formula, functional, remark, result
LaPb3(100)/AuSn4(001), r2SCAN+rVV10, -, work of separation 1.35 J/m²; shortest distance across 3.11 Å; contact potential -0.970 eV
NiAl(110)/PrCd(110), r2SCAN+rVV10, -, work of separation 2.29 J/m²; shortest distance across 2.65 Å; contact potential 1.47 eV
"AgAlTe2(101)/BaF2(111), coincidence cell 2", r2SCAN+rVV10, -, work of separation 0.746 J/m²; shortest distance across 1.72 Å; interface dipole 1.29 eV
Rh(100)/GdTaO4(001), r2SCAN+rVV10, this method failed a lab check: work of separation, work of separation 1.61 J/m²